Formula, Space group, Case, Theory, Remark, Result
Si(100)-(2×1) with H-saturated dimers (1 H on each dimer Si), -, "one impact of a neutral 25 eV Kr atom, straight down the normal, aimed 1.92 Å off the Si atom sitting 1.2 Å below the top and 0.14 Å off the Si atom sitting 2.5 Å below the top, slab at 0 K, depth measured downward from the host's highest atom, negative above", r2SCAN molecular dynamics, "the slab is thin for this impact; one trajectory, not a mean", depth of the projectile at t = 56.2 fs 0.89 Å; depth of the projectile at t = 58.4 fs 0.99 Å; depth of the projectile at t = 137.7 fs 2.92 Å; depth of the projectile at t = 256.5 fs 3.34 Å; depth of the projectile at t = 412.7 fs 2.06 Å; depth of the projectile at t = 538.1 fs 1.69 Å
tantalum nitride TaN, Fm-3m, "isolated [110] wire in vacuum, 0.78 nm in diameter,, 14 atoms/cell, cell formula Ta7N7", RPBE on rescaled r2SCAN geometries, not checked against measurements, energy ΔE above the bulk crystalline phase (T = 0 K) 0.554 eV/atom; effective surface energy γ_eff at 0 K (excess energy per nominal area) 1.60 J/m2
the reaction TiCpCl3* → TiCl3* + (Cp)* on Al-terminated γ-TiAl(110) precovered with 6.6 H per nm², -, 1.37 nm² cell, r2SCAN+rVV10//rev-vdW-DF2, "the same calculation in rev-vdW-DF2 missed its lab check on clean surfaces' barriers; the energy of spin polarization is rev-vdW-DF2's; counts from the reactant's rearranged layer; the top may be too high, as its layer is in a higher form than the reactant's; DFT didn't follow the whole path; the slab's lower magnetic state isn't used; it binds differently on the clean surface; the clean surface's value is doubtful", "coverage-induced shift of the transition-state energy from its clean-surface value, both relative to the gas phase -0.97 eV"
abstraction reaction SiBr4 + GeH3 → SiBr3 + GeH3Br in the gas phase, -, -, ωB97X-D3(BJ), -, "reaction entropy ΔSr (298 K, 1 bar) 24.3 J/(mol K); zero-point energy correction to the reaction enthalpy 6.8 kJ mol⁻¹"
one additional C atom incorporated in an amorphous Ti42Si8N50 matrix, -, "averaged over structural models, excluding tunneling", RPBE + harmonic transition-state theory on rescaled r2SCAN geometries and vibrations, "not checked against measurements; the glass itself settled at a saddle, which makes this unsure; a most stable site has a host atom moved to another place, and a lower one may have been missed; for H in metallic glasses such barriers are mostly above the measured ones; a learned potential made the glass; may be off by several orders of magnitude", log₁₀[D(25 °C)/(m²/s)] -62.8; log₁₀[D(100 °C)/(m²/s)] -51.5; log₁₀[D(400 °C)/(m²/s)] -31.4
Si-terminated hexagonal MoSi2(10-11) slab with O in a subsurface interstitial position, -, "4 O* per cell, areal density 5.6 nm⁻², weakest-binding one moved to its minimum-energy site in the first 2.15 Å under the surface, other O* staying adsorbed", r2SCAN+rVV10 on rescaled rev-vdW-DF2 geometries, the same calculation in rev-vdW-DF2 missed its lab check on pure metals, ΔE vs. O(ads) 1.99 eV
bare Pt(111), -, "ordered monolayer of the amine C12H27N (R-NH2 → RNH2*, R = dodecyl), 4.28 molecules per nm², 2 per cell", rev-vdW-DF2, this kind of calculation missed its lab check; such tilts were far too large, average chain tilt angle with respect to the surface normal 41.5 deg
magnesium zinc oxide MgZnO2, Pmc2_1, "N at the O position (N_O), ordered alloy, 2a site coordinated by 2 Mg and 2 Zn at an average distance of 1.98 Å", r2SCAN with HSE06 band edges, this method missed its lab check, highest stable charge state 3 e; lowest charge state that is stable -1 e
bare Al(111) substrate, -, "ordered monolayer of the amine C4H11N (R-NH2 → RNH2*, R = butyl), molecular coverage 4.15 nm⁻², 2 per periodic cell", rev-vdW-DF2, "this kind of calculation missed its lab check; such changes were mostly too negative; a thicker slab binds a little more weakly; its size may be too small, as electrons may leak into the layer", work function difference (coated minus uncoated) -2.35 eV
corundum (Al2O3), -, "C at the O position next to Ge at the Al position (C_O–Ge_Al), charge 0, spin 1/2, about C1 symmetry, nucleus: Al with 5 O at 1.88 to 2.03 Å and 1 C at 1.91 Å, 1.91 Å from the atom with the most spin", DD-PBE0 on HSE06 geometries, the isotropic part lacks core polarization, isotropic ²⁷Al HFCC -24.6 MHz; ²⁷Al dipolar hyperfine coupling b (A∥ = a_iso + 2b) 2.26 MHz
amorphous In-Ga-Zn-O (In:Ga:Zn = 2:1:2), -, "H atom (neighbours Zn at 1.69 Å (which has 2 O), In at 1.82 Å (4 O); nearest O at 2.58 and 2.73 Å) at an O vacancy with one H 2.2 Å away (charge -1; as H on metal; the missing O was bonded to 2 In and 1 Zn; the metals nearest to the vacant site are Zn at 1.7 Å, In at 2.0 Å, In at 2.4 Å, Zn at 2.9 Å and Ga at 3.5 Å)", HSE06 on r2SCAN geometries, "such values missed their lab check, which had only other elements; a learned potential made the glass; metals trap two of the electrons, and in HSE06 such forms are almost never as stable as charge +1", C_Q (e²qQ/h) of ²H 0.064 MHz; EFG asymmetry parameter η 0.43
B on Si's site with added H near the interface of Si4O5N2 on Si(001), -, 7.7 Å into the Si from interface 1, r2SCAN, one site in one model; shallow levels aren't counted, defect charge stable across the Si bandgap 0.00 e